Simulation summary

LiCmMo2O8 (space group I-4); r2SCAN shifted to the HSE06 gap; refractive index at long wavelengths 2.12; electronic permittivity 4.49; refractive index at 589 nm 2.17; birefringence at long wavelengths 0.067; birefringence at 589 nm 0.074; Abbe number 29
CuTa2 (space group I4/mcm); r2SCAN; reflectance (450 nm) 52 %; reflectance (550 nm) 58 %; reflectance (633 nm) 61 %; reflectance (650 nm) 60 %
V2Ni3Pd2 (space group C2/m); r2SCAN; elastic constant (C44) 124 GPa; elastic constant (C55) 78.5 GPa; elastic constant (C66) 127 GPa; elastic constant (C15) -28.3 GPa; elastic constant (C25) 0.9 GPa; elastic constant (C35) 23.0 GPa
AmF6Na3 (space group P2_1/c); r2SCAN; other spins edge below the valence band top 3.90 eV; other spins edge above the conduction band bottom 2.20 eV